Crystal	System	Theory	Remark	¹⁷O isotropic hyperfine coupling constant [MHz]	¹⁷O hyperfine principal value (smallest in magnitude) [MHz]	Oxygen-17 principal hyperfine parameter A of intermediate magnitude [MHz]	Principal ¹⁷O HFCC (largest in magnitude) [MHz]
amorphous Ga2O3 (a-Ga2O3)	O atom (neighbours Ga at 1.86 Å (which has 4 O), Ga at 1.92 Å (4 O), Ga at 1.99 Å (5 O); 2.9 Å from the defect) at an O vacancy (charge +1; the missing O was bonded to 3 Ga; nearest metals Ga at 1.7 Å, Ga at 2.0 Å, Ga at 2.3 Å, Ga at 3.3 Å and Ga at 3.3 Å)	r²SCAN	not checked against measurements; a learned potential made the glass; this form is never the stable one in HSE06	-66.1	-56.6	-56.6	-85.2